Relaxed structures from a DFT study of these cases:
- HfCl4 adsorbed on a full inhibitor layer of butanethiol (bound by BuSH + OH* → C4H9S* + H2O; 5.5 per nm²) on hydroxylated wurtzite ZnO(0001), with 5.6 bridging OH per nm²
- the reaction [C4H9S]* + HfCl4 → Cl* + [C4H9S]HfCl3* at a full inhibitor layer of butanethiol (bound by BuSH + OH* → C4H9S* + H2O; 5.5 per nm²) on hydroxylated wurtzite ZnO(0001), with 5.6 bridging OH per nm²
- the reaction HfCl4 → HfCl3* + Cl* at a full inhibitor layer of butanethiol (bound by BuSH + OH* → C4H9S* + H2O; 5.5 per nm²) on hydroxylated wurtzite ZnO(0001), with 5.6 bridging OH per nm²
- HfCl4 adsorbed on a full inhibitor layer of butanethiol (bound by BuSH + OH* → C4H9S* + H2O; 5.5 per nm²), less one molecule per cell, on hydroxylated wurtzite ZnO(0001), with 5.6 bridging OH per nm²
- the reaction O-H* + HfCl4 → O-HfCl3* + HCl at a full inhibitor layer of butanethiol (bound by BuSH + OH* → C4H9S* + H2O; 5.5 per nm²), less one molecule per cell, on hydroxylated wurtzite ZnO(0001), with 5.6 bridging OH per nm²
- the reaction HfCl4 → HfCl3* + Cl* at a full inhibitor layer of butanethiol (bound by BuSH + OH* → C4H9S* + H2O; 5.5 per nm²), less one molecule per cell, on hydroxylated wurtzite ZnO(0001), with 5.6 bridging OH per nm²
- the reaction [C4H9S]* + HfCl4 → Cl* + [C4H9S]HfCl3 at a full inhibitor layer of butanethiol (bound by BuSH + OH* → C4H9S* + H2O; 5.5 per nm²), less one molecule per cell, on hydroxylated wurtzite ZnO(0001), with 5.6 bridging OH per nm²

They can include metastable forms and reference structures, such as a clean host or a free molecule. Learned potentials proposed many of the starting structures, and made any amorphous part.

A slab (C32Cl4H80HfO64S8Zn64), relaxed in r2SCAN+rVV10 with the first 72 atoms held:
253
Lattice="12.9027 0 0 -6.4513 11.174 0 0 0 35" pbc="T T F"
H -0.041 1.796 6
H 6.411 1.796 6
H -1.653 4.59 6
H 4.798 4.59 6
H -3.266 7.383 6
H 3.185 7.383 6
H -4.879 10.177 6
H 1.572 10.177 6
O -0.044 1.796 6.964
O 3.194 1.811 6.997
O 6.407 1.796 6.964
O 9.645 1.811 6.997
O -1.657 4.589 6.964
O 1.581 4.605 6.997
O 4.794 4.589 6.964
O 8.033 4.605 6.997
O -3.27 7.383 6.964
O -0.032 7.398 6.997
O 3.182 7.383 6.964
O 6.42 7.398 6.997
O -4.883 10.176 6.964
O -1.644 10.192 6.997
O 1.569 10.176 6.964
O 4.807 10.192 6.997
Zn 4.696 0.817 7.592
Zn 11.148 0.817 7.592
Zn 1.662 0.919 7.625
Zn 8.113 0.919 7.625
Zn 3.084 3.61 7.592
Zn 9.535 3.61 7.592
Zn 0.049 3.712 7.625
Zn 6.5 3.712 7.625
Zn 1.471 6.404 7.592
Zn 7.922 6.404 7.592
Zn -1.564 6.506 7.625
Zn 4.887 6.506 7.625
Zn -0.142 9.197 7.592
Zn 6.309 9.197 7.592
Zn -3.177 9.299 7.625
Zn 3.275 9.299 7.625
O 1.54 0.836 9.559
O 7.991 0.836 9.559
O 4.808 0.884 9.586
O 11.26 0.884 9.586
O -0.073 3.629 9.559
O 6.379 3.629 9.559
O 3.196 3.677 9.586
O 9.647 3.677 9.586
O -1.686 6.423 9.559
O 4.766 6.423 9.559
O 1.583 6.471 9.586
O 8.034 6.471 9.586
O -3.298 9.216 9.559
O 3.153 9.216 9.559
O -0.03 9.264 9.586
O 6.421 9.264 9.586
Zn 3.163 1.796 10.166
Zn 9.615 1.796 10.166
Zn 1.551 4.59 10.166
Zn 8.002 4.59 10.166
Zn -0.062 7.383 10.166
Zn 6.389 7.383 10.166
Zn -1.675 10.177 10.166
Zn 4.776 10.177 10.166
Zn -0.034 1.787 10.272
Zn 6.417 1.787 10.272
Zn -1.647 4.58 10.272
Zn 4.804 4.58 10.272
Zn -3.26 7.374 10.272
Zn 3.191 7.374 10.272
Zn -4.873 10.168 10.272
Zn 1.578 10.168 10.272
O 9.646 1.831 12.138
O 1.528 4.531 12.136
O -0.032 7.424 12.139
O 4.761 10.119 12.138
O 6.383 1.734 12.204
O -0.051 1.803 12.222
O 3.155 1.793 12.158
O -1.661 4.589 12.224
O 4.819 4.625 12.203
O 8.001 4.589 12.158
O -3.29 7.32 12.202
O 3.177 7.391 12.219
O 6.389 7.38 12.158
O -4.855 10.212 12.203
O -1.669 10.172 12.158
O 1.566 10.175 12.224
Zn 11.225 0.815 12.744
Zn 1.548 6.404 12.736
Zn 8.06 0.883 12.804
Zn 6.411 3.615 12.778
Zn 3.186 3.669 12.766
Zn 9.603 3.675 12.848
Zn -1.615 6.472 12.806
Zn -3.262 9.2 12.774
Zn 6.418 9.254 12.771
Zn 4.735 0.848 12.854
Zn 1.56 0.89 12.888
Zn -0.066 3.658 12.908
Zn 7.969 6.439 12.863
Zn 4.791 6.481 12.88
Zn 3.163 9.246 12.904
Zn -0.068 9.264 12.864
O 11.241 0.681 14.676
O 8.168 0.945 14.736
O 6.402 3.464 14.699
O 3.31 3.731 14.706
O 1.569 6.268 14.664
O -1.504 6.532 14.738
O -3.263 9.052 14.693
O 6.55 9.314 14.71
O 4.664 0.852 14.847
O 9.576 3.724 14.843
O 1.508 0.919 14.872
O -0.146 3.655 14.895
O 7.912 6.449 14.857
O 4.745 6.517 14.86
O 3.091 9.243 14.889
O -0.08 9.317 14.866
Zn 6.417 1.65 15.422
Zn 9.764 1.833 15.413
Zn 4.904 4.614 15.401
Zn -3.241 7.251 15.445
Zn 0.096 7.415 15.416
Zn -4.754 10.192 15.411
Zn -0.171 1.754 15.502
Zn 3.13 1.91 15.497
Zn 1.605 4.481 15.459
Zn 7.9 4.555 15.49
Zn -1.706 4.702 15.506
Zn 3.067 7.342 15.488
Zn 6.363 7.496 15.508
Zn -1.768 10.137 15.503
Zn 4.841 10.065 15.458
Zn 1.553 10.296 15.522
S 6.774 0.2 17.304
S 11.192 1.559 17.308
S 1.962 2.998 17.314
S 6.357 4.418 17.274
S -2.895 5.781 17.314
S 1.548 7.096 17.283
S 5.189 8.617 17.322
S -3.293 9.93 17.299
H 8.424 1.843 18.009
H 3.915 0.853 18.195
H -1.462 7.542 18.158
H 6.512 10.426 18.237
H -0.895 3.583 18.326
H 3.278 4.787 18.269
H 7.105 6.443 18.347
H 2.289 9.089 18.407
C 7.624 1.293 18.511
H 4.059 3.218 18.492
C 3.104 3.745 18.549
C -1.749 6.555 18.529
H 7.292 8.861 18.481
C 6.339 9.389 18.536
C 3.354 0.011 18.609
H -0.847 5.941 18.58
C -1.566 2.787 18.658
C 6.47 5.609 18.656
C 1.663 8.245 18.699
H 6.866 2.026 18.796
H 10.349 3.224 18.819
H 5.465 6 18.838
H 2.36 0.372 18.886
H 0.657 8.624 18.895
H -1.428 10.144 19.435
H 9.093 0.056 19.473
C 8.152 0.559 19.728
H -0.012 1.766 19.711
H 8.055 4.589 19.667
H 3.254 7.206 19.678
H -3.269 7.341 19.818
C -2.356 10.601 19.796
C -1.025 2.132 19.916
C 2.525 3.66 19.949
C 7.037 4.93 19.888
C -2.403 6.672 19.893
C 2.238 7.544 19.917
C 5.775 9.325 19.942
H 1.599 4.245 19.991
H 4.869 9.939 20
H 0.997 10.947 20.02
H 6.451 4.03 20.106
H 1.65 6.644 20.134
H 11.272 1.251 20.161
H 2.245 2.623 20.167
H -2.789 5.692 20.199
H 5.469 8.296 20.165
H -2.953 9.799 20.246
H 5.04 1.263 20.377
H 9 2.344 20.581
H -1.035 8.159 20.631
C 4.43 0.48 20.844
H -0.433 3.982 20.844
H 3.766 5.204 20.784
H -5.855 10.837 20.808
C 8.363 1.512 20.902
H 4.436 3.591 20.931
H 7.628 6.734 20.906
H -5.19 9.215 20.862
H 2.871 9.334 20.917
C 3.504 4.163 21.004
H -0.574 6.512 21.012
C -1.434 7.19 20.95
C 6.786 9.787 20.988
C -0.996 3.079 21.111
C 7.043 5.831 21.116
C 2.271 8.449 21.143
H 3.51 0.968 21.189
H 7.4 1.963 21.169
H 10.887 3.414 21.337
H 6.019 6.169 21.319
H 1.257 8.812 21.349
H -0.37 10.544 21.72
H 9.936 0.393 21.889
C -1.283 11.059 22.032
C 8.969 0.843 22.127
H 0.637 2.086 22.13
H 8.618 4.763 22.155
H 3.829 7.369 22.195
C -0.38 2.427 22.341
C 7.6 5.118 22.34
C -2.081 7.322 22.321
H -2.947 7.99 22.284
C 2.954 4.051 22.418
C 2.823 7.756 22.379
C 6.267 9.613 22.408
H 8.323 0.046 22.503
H 1.988 4.555 22.506
H 6.991 4.244 22.587
H 6.075 8.559 22.623
H 5.326 10.151 22.551
H -1.905 10.33 22.554
H 5.476 0.667 22.735
H 11.942 1.555 22.652
H 2.802 3.006 22.695
H -2.432 6.353 22.683
H 2.194 6.912 22.672
H 9.124 1.56 22.936
H 3.633 4.496 23.149
H -1.382 7.722 23.059
H 6.978 9.984 23.148
H -0.33 3.117 23.186
H 7.626 5.769 23.215
H 2.882 8.441 23.228
Cl 2.61 0.586 24.448
Cl 5.84 2.602 24.773
Cl -0.548 10.012 25.361
Hf 4.651 0.768 25.513
Cl 4.208 1.112 27.739

A slab (C32Cl4H80HfO64S8Zn64), relaxed in r2SCAN+rVV10 with the first 72 atoms held:
253
Lattice="12.9027 0 0 -6.4513 11.174 0 0 0 35" pbc="T T F"
H -0.041 1.796 6
H 6.411 1.796 6
H -1.653 4.59 6
H 4.798 4.59 6
H -3.266 7.383 6
H 3.185 7.383 6
H -4.879 10.177 6
H 1.572 10.177 6
O -0.044 1.796 6.964
O 3.194 1.811 6.997
O 6.407 1.796 6.964
O 9.645 1.811 6.997
O -1.657 4.589 6.964
O 1.581 4.605 6.997
O 4.794 4.589 6.964
O 8.033 4.605 6.997
O -3.27 7.383 6.964
O -0.032 7.398 6.997
O 3.182 7.383 6.964
O 6.42 7.398 6.997
O -4.883 10.176 6.964
O -1.644 10.192 6.997
O 1.569 10.176 6.964
O 4.807 10.192 6.997
Zn 4.696 0.817 7.592
Zn 11.148 0.817 7.592
Zn 1.662 0.919 7.625
Zn 8.113 0.919 7.625
Zn 3.084 3.61 7.592
Zn 9.535 3.61 7.592
Zn 0.049 3.712 7.625
Zn 6.5 3.712 7.625
Zn 1.471 6.404 7.592
Zn 7.922 6.404 7.592
Zn -1.564 6.506 7.625
Zn 4.887 6.506 7.625
Zn -0.142 9.197 7.592
Zn 6.309 9.197 7.592
Zn -3.177 9.299 7.625
Zn 3.275 9.299 7.625
O 1.54 0.836 9.559
O 7.991 0.836 9.559
O 4.808 0.884 9.586
O 11.26 0.884 9.586
O -0.073 3.629 9.559
O 6.379 3.629 9.559
O 3.196 3.677 9.586
O 9.647 3.677 9.586
O -1.686 6.423 9.559
O 4.766 6.423 9.559
O 1.583 6.471 9.586
O 8.034 6.471 9.586
O -3.298 9.216 9.559
O 3.153 9.216 9.559
O -0.03 9.264 9.586
O 6.421 9.264 9.586
Zn 3.163 1.796 10.166
Zn 9.615 1.796 10.166
Zn 1.551 4.59 10.166
Zn 8.002 4.59 10.166
Zn -0.062 7.383 10.166
Zn 6.389 7.383 10.166
Zn -1.675 10.177 10.166
Zn 4.776 10.177 10.166
Zn -0.034 1.787 10.272
Zn 6.417 1.787 10.272
Zn -1.647 4.58 10.272
Zn 4.804 4.58 10.272
Zn -3.26 7.374 10.272
Zn 3.191 7.374 10.272
Zn -4.873 10.168 10.272
Zn 1.578 10.168 10.272
O 9.646 1.831 12.139
O 1.528 4.53 12.137
O -0.032 7.425 12.14
O 4.762 10.118 12.139
O 6.383 1.734 12.206
O -0.051 1.802 12.224
O 3.154 1.793 12.16
O -1.661 4.59 12.225
O 4.818 4.625 12.205
O 8 4.589 12.159
O -3.291 7.321 12.204
O 3.177 7.39 12.22
O 6.389 7.381 12.159
O -4.854 10.213 12.205
O -1.67 10.173 12.16
O 1.567 10.175 12.225
Zn 11.225 0.814 12.743
Zn 1.547 6.403 12.732
Zn 8.059 0.884 12.801
Zn 6.411 3.614 12.777
Zn 3.186 3.669 12.766
Zn 9.603 3.675 12.845
Zn -1.615 6.473 12.803
Zn -3.261 9.202 12.776
Zn 6.419 9.255 12.771
Zn 4.734 0.848 12.854
Zn 1.56 0.89 12.888
Zn -0.067 3.657 12.906
Zn 7.968 6.439 12.861
Zn 4.792 6.48 12.877
Zn 3.164 9.245 12.9
Zn -0.069 9.266 12.861
O 11.239 0.679 14.678
O 8.166 0.945 14.735
O 6.401 3.465 14.701
O 3.309 3.731 14.708
O 1.567 6.268 14.662
O -1.504 6.532 14.737
O -3.262 9.055 14.697
O 6.553 9.314 14.712
O 4.662 0.854 14.849
O 9.575 3.723 14.842
O 1.507 0.919 14.875
O -0.149 3.655 14.894
O 7.912 6.448 14.857
O 4.746 6.516 14.859
O 3.094 9.241 14.887
O -0.08 9.32 14.865
Zn 6.417 1.65 15.422
Zn 9.763 1.833 15.409
Zn 4.904 4.613 15.398
Zn -3.241 7.252 15.44
Zn 0.094 7.417 15.409
Zn -4.751 10.193 15.412
Zn -0.173 1.753 15.5
Zn 3.126 1.911 15.498
Zn 1.601 4.481 15.455
Zn 7.902 4.554 15.488
Zn -1.707 4.702 15.502
Zn 3.066 7.339 15.482
Zn 6.364 7.494 15.507
Zn -1.766 10.141 15.506
Zn 4.844 10.061 15.454
Zn 1.555 10.295 15.514
S 6.772 0.194 17.302
S 11.189 1.562 17.309
S 1.953 3.003 17.314
S 6.362 4.413 17.277
S -2.897 5.781 17.309
S 1.546 7.096 17.278
S 5.19 8.606 17.32
S -3.288 9.936 17.307
H 8.401 1.851 18.024
H 3.91 0.859 18.217
H -1.475 7.548 18.155
H 6.507 10.416 18.243
H -0.905 3.594 18.319
H 3.239 4.814 18.265
H 7.098 6.432 18.369
H 2.285 9.085 18.409
C 7.611 1.282 18.521
H 4.067 3.264 18.454
C 3.1 3.764 18.537
C -1.745 6.553 18.518
H 7.299 8.853 18.473
C 6.342 9.375 18.534
C 3.356 0.01 18.626
H -0.836 5.95 18.553
C -1.563 2.789 18.658
C 6.477 5.586 18.674
C 1.664 8.236 18.7
H 6.844 1.998 18.821
H 10.348 3.217 18.831
H 2.359 0.362 18.904
H 5.469 5.962 18.871
H 0.658 8.61 18.905
H 9.093 0.036 19.451
H -1.404 10.181 19.458
C 8.158 0.538 19.725
H 0.017 1.791 19.69
H 8.088 4.583 19.664
H 3.271 7.208 19.662
H -3.269 7.301 19.824
C -2.353 10.599 19.814
C -1.001 2.136 19.907
C 2.553 3.646 19.947
C 7.064 4.901 19.894
C -2.389 6.649 19.889
C 2.251 7.527 19.908
C 5.779 9.297 19.941
H 1.609 4.2 20.019
H 4.852 9.88 19.994
H 1.005 10.928 20.026
H 11.314 1.242 20.148
H 6.498 3.987 20.102
H 1.677 6.615 20.112
H 2.313 2.598 20.159
H -2.754 5.66 20.191
H 5.508 8.259 20.168
H -2.931 9.769 20.235
H 4.964 1.283 20.456
H 9.024 2.321 20.562
H -1.042 8.156 20.624
H -0.443 3.991 20.848
H 3.755 5.222 20.779
H -5.908 10.857 20.796
C 4.376 0.465 20.892
C 8.392 1.49 20.894
H 4.494 3.636 20.866
H 7.642 6.693 20.943
C -1.425 7.181 20.943
H -5.184 9.261 20.868
H 2.852 9.315 20.933
C 3.543 4.167 20.983
H -0.555 6.516 21.006
C 6.771 9.801 20.985
C -0.98 3.072 21.111
C 7.057 5.787 21.134
C 2.274 8.413 21.148
H 3.431 0.91 21.225
H 7.434 1.941 21.179
H 6.031 6.12 21.333
H 10.898 3.379 21.353
H 1.253 8.751 21.368
H 9.98 0.365 21.849
H -0.387 10.61 21.789
C 9.019 0.819 22.107
H 0.693 2.12 22.105
C -1.341 11.053 22.087
H 8.619 4.699 22.174
H 3.871 7.363 22.17
C -0.334 2.421 22.327
C -2.079 7.307 22.311
H -2.96 7.955 22.263
C 3.047 4.002 22.411
C 7.603 5.061 22.357
C 2.853 7.711 22.367
C 6.251 9.622 22.404
H 8.377 0.026 22.497
H 2.067 4.468 22.545
H 5.275 10.099 22.529
H -1.934 10.257 22.547
H 12.021 1.524 22.626
H 6.986 4.191 22.6
H 2.254 6.839 22.64
H 6.13 8.563 22.645
H 2.942 2.946 22.668
H -2.414 6.334 22.68
H 5.314 0.631 22.852
H 9.195 1.535 22.913
H 3.733 4.455 23.13
H -1.392 7.727 23.05
H 6.93 10.058 23.139
H -0.304 3.097 23.184
H 7.632 5.709 23.234
H 2.893 8.376 23.232
Cl 2.469 0.618 24.517
Cl -4.276 8.088 25.117
Cl -0.937 9.782 25.531
Hf -3.213 10.02 25.773
Cl -3.692 10.421 27.987

A slab (C32Cl4H80HfO64S8Zn64), relaxed in r2SCAN+rVV10 with the first 72 atoms held:
253
Lattice="12.9027 0 0 -6.4513 11.174 0 0 0 35" pbc="T T F"
H -0.041 1.796 6
H 6.411 1.796 6
H -1.653 4.59 6
H 4.798 4.59 6
H -3.266 7.383 6
H 3.185 7.383 6
H -4.879 10.177 6
H 1.572 10.177 6
O -0.044 1.796 6.964
O 3.194 1.811 6.997
O 6.407 1.796 6.964
O 9.645 1.811 6.997
O -1.657 4.589 6.964
O 1.581 4.605 6.997
O 4.794 4.589 6.964
O 8.033 4.605 6.997
O -3.27 7.383 6.964
O -0.032 7.398 6.997
O 3.182 7.383 6.964
O 6.42 7.398 6.997
O -4.883 10.176 6.964
O -1.644 10.192 6.997
O 1.569 10.176 6.964
O 4.807 10.192 6.997
Zn 4.696 0.817 7.592
Zn 11.148 0.817 7.592
Zn 1.662 0.919 7.625
Zn 8.113 0.919 7.625
Zn 3.084 3.61 7.592
Zn 9.535 3.61 7.592
Zn 0.049 3.712 7.625
Zn 6.5 3.712 7.625
Zn 1.471 6.404 7.592
Zn 7.922 6.404 7.592
Zn -1.564 6.506 7.625
Zn 4.887 6.506 7.625
Zn -0.142 9.197 7.592
Zn 6.309 9.197 7.592
Zn -3.177 9.299 7.625
Zn 3.275 9.299 7.625
O 1.54 0.836 9.559
O 7.991 0.836 9.559
O 4.808 0.884 9.586
O 11.26 0.884 9.586
O -0.073 3.629 9.559
O 6.379 3.629 9.559
O 3.196 3.677 9.586
O 9.647 3.677 9.586
O -1.686 6.423 9.559
O 4.766 6.423 9.559
O 1.583 6.471 9.586
O 8.034 6.471 9.586
O -3.298 9.216 9.559
O 3.153 9.216 9.559
O -0.03 9.264 9.586
O 6.421 9.264 9.586
Zn 3.163 1.796 10.166
Zn 9.615 1.796 10.166
Zn 1.551 4.59 10.166
Zn 8.002 4.59 10.166
Zn -0.062 7.383 10.166
Zn 6.389 7.383 10.166
Zn -1.675 10.177 10.166
Zn 4.776 10.177 10.166
Zn -0.034 1.787 10.272
Zn 6.417 1.787 10.272
Zn -1.647 4.58 10.272
Zn 4.804 4.58 10.272
Zn -3.26 7.374 10.272
Zn 3.191 7.374 10.272
Zn -4.873 10.168 10.272
Zn 1.578 10.168 10.272
O 9.646 1.829 12.139
O 1.528 4.529 12.136
O -0.032 7.422 12.14
O 4.76 10.117 12.138
O 6.383 1.732 12.204
O -0.051 1.802 12.223
O 3.155 1.792 12.159
O -1.661 4.588 12.225
O 4.818 4.623 12.204
O 8.001 4.588 12.159
O -3.29 7.319 12.203
O 3.177 7.389 12.22
O 6.389 7.379 12.158
O -4.855 10.212 12.204
O -1.669 10.172 12.159
O 1.566 10.174 12.225
Zn 11.225 0.814 12.743
Zn 1.548 6.402 12.733
Zn 8.059 0.882 12.801
Zn 6.412 3.613 12.776
Zn 3.185 3.667 12.766
Zn 9.603 3.674 12.846
Zn -1.616 6.471 12.804
Zn -3.261 9.2 12.773
Zn 6.418 9.253 12.769
Zn 4.736 0.847 12.854
Zn 1.56 0.89 12.886
Zn -0.066 3.657 12.908
Zn 7.969 6.438 12.862
Zn 4.792 6.479 12.878
Zn 3.164 9.244 12.902
Zn -0.069 9.263 12.861
O 11.239 0.678 14.677
O 8.166 0.941 14.735
O 6.402 3.462 14.7
O 3.308 3.727 14.708
O 1.567 6.264 14.662
O -1.507 6.529 14.738
O -3.265 9.052 14.693
O 6.548 9.31 14.71
O 4.664 0.851 14.848
O 9.576 3.721 14.842
O 1.506 0.918 14.871
O -0.149 3.654 14.896
O 7.911 6.446 14.858
O 4.745 6.512 14.859
O 3.092 9.238 14.888
O -0.081 9.314 14.864
Zn 6.418 1.649 15.424
Zn 9.762 1.83 15.408
Zn 4.903 4.61 15.397
Zn -3.242 7.252 15.443
Zn 0.093 7.412 15.409
Zn -4.757 10.191 15.405
Zn -0.172 1.752 15.501
Zn 3.129 1.905 15.497
Zn 1.603 4.477 15.459
Zn 7.902 4.552 15.489
Zn -1.708 4.7 15.506
Zn 3.067 7.336 15.483
Zn 6.364 7.491 15.509
Zn -1.768 10.136 15.503
Zn 4.842 10.06 15.456
Zn 1.554 10.291 15.516
S 6.776 0.191 17.302
S 11.191 1.557 17.306
S 1.959 2.986 17.314
S 6.359 4.402 17.273
S -2.9 5.779 17.313
S 1.544 7.082 17.275
S 5.191 8.601 17.319
S -3.298 9.926 17.295
H 8.425 1.83 18.017
H 3.903 0.837 18.227
H -1.506 7.559 18.178
H -0.901 3.58 18.331
H 3.226 4.796 18.286
H 6.488 10.414 18.26
H 4.076 3.255 18.446
H 7.087 6.422 18.37
H 2.279 9.064 18.419
C 7.631 1.27 18.517
C 3.103 3.74 18.541
H -0.832 5.966 18.543
C -1.753 6.553 18.526
H 7.3 8.858 18.466
C 6.337 9.367 18.539
C -3.096 11.154 18.629
C -1.562 2.775 18.662
C 6.47 5.572 18.672
C 1.665 8.208 18.706
H 6.872 1.996 18.819
H 10.35 3.203 18.837
H 2.362 0.324 18.928
H 5.46 5.942 18.871
H 0.657 8.574 18.922
H 9.113 0.026 19.45
H -1.412 10.097 19.403
C 8.173 0.521 19.72
H 0.012 1.764 19.694
H 8.086 4.571 19.654
H 3.285 7.186 19.653
C -2.335 10.544 19.791
C -1.005 2.112 19.91
C 7.061 4.883 19.888
C -2.385 6.611 19.905
H -3.277 7.248 19.862
C 2.263 7.493 19.905
C 5.782 9.263 19.947
C 2.564 3.596 19.953
H 1.615 4.138 20.035
H 4.853 9.842 20.015
H 1.022 10.903 20.007
H 11.306 1.22 20.144
H 6.499 3.966 20.091
H 1.698 6.574 20.102
H 2.336 2.542 20.15
H -2.729 5.61 20.192
H 5.514 8.22 20.155
H -2.924 9.731 20.231
H 5.079 1.189 20.404
H 9.022 2.299 20.587
H -1.061 8.129 20.658
H 3.77 5.166 20.789
H -5.902 10.808 20.829
C 4.472 0.397 20.859
C 8.389 1.462 20.902
H 4.499 3.575 20.886
H -0.44 3.959 20.866
H 7.627 6.675 20.945
H -5.179 9.21 20.867
H 2.851 9.277 20.946
C 3.55 4.113 20.994
H -0.534 6.492 20.995
C -1.419 7.139 20.96
C 6.776 9.748 20.997
C -0.983 3.041 21.12
C 7.054 5.76 21.134
H 3.561 0.879 21.233
H 7.426 1.907 21.181
C 2.28 8.368 21.153
H 6.026 6.078 21.344
H 10.895 3.352 21.36
H 1.256 8.693 21.377
H -0.324 10.422 21.675
H 9.972 0.338 21.868
C -1.223 10.94 22.018
C 9.004 0.781 22.116
H 0.68 2.075 22.115
H 8.642 4.691 22.152
H 3.884 7.319 22.166
C -0.346 2.379 22.335
C 7.619 5.029 22.344
C -2.05 7.218 22.343
H -2.944 7.851 22.33
C 3.041 3.957 22.419
C 2.864 7.659 22.366
C 6.261 9.541 22.415
H 2.065 4.434 22.543
H -1.842 10.204 22.535
H 1.911 11.15 22.484
H 12.003 1.483 22.626
H 7.02 4.144 22.573
H 2.269 6.782 22.631
H 6.108 8.478 22.619
H 5.3 10.043 22.561
H 5.561 0.525 22.734
H 2.922 2.901 22.677
H -2.358 6.228 22.688
H 9.159 1.487 22.935
H 3.728 4.402 23.143
H -1.358 7.631 23.08
H -0.316 3.049 23.197
H 7.637 5.663 23.233
H 2.898 8.317 23.237
H 6.957 9.929 23.16
Cl 2.612 0.464 24.344
Cl 5.848 2.444 24.779
Cl -0.601 9.858 25.386
Hf 4.613 0.627 25.487
Cl 4.091 0.984 27.694
